Calculated properties

Task: estimate the OFR2 result for a neutral Laᵢ center in InZn₃Pd₄La₂ [P-4m2] (30-atom supercell).
Answer: average DOS within approximately ±0.4 eV of the Fermi level 0.578 states/eV per atom